Computed values

DFT (PBEsol) predicts that YPt2Ge2 [P4/nmm] (at 9 GPa) has a unit-cell parameter a of 3.985 Å, a cell parameter along the c axis of 10.73 Å, a volumetric mass density of 12.17 g/cc, a nearest-neighbor distance averaged over all atoms of 2.544 Å, a shortest Y–neighbor distance in the first coordination shell of 3.012 Å and a longest center-to-vertex distance in the Y coordination polyhedron of 3.429 Å.

r2SCAN meta-GGA predicts that Ni1 Ru1 W2 [P4/mmm, No. 123] has a unit-cell parameter a of 3.818 Å, a cell parameter along the c axis of 3.828 Å, a volumetric mass density of 15.70 g/cc and a nearest-neighbor distance averaged over all atoms of 2.700 Å.